First-principles data

PbCd<sub>2</sub>Te<sub>3</sub> (P3m1) / r2SCAN / E<sub>form</sub>: -0.45 eV atom⁻¹
In<sub>3</sub>Ga<sub>3</sub>NSb<sub>5</sub> (Pmm2) / BEEF-vdW / spectral reflectance at 589 nm: 71.00 % / refractive index at 589 nm: 2.408 / imaginary refractive index (589 nm): 4.647 / imaginary refractive index (193 nm): 2.136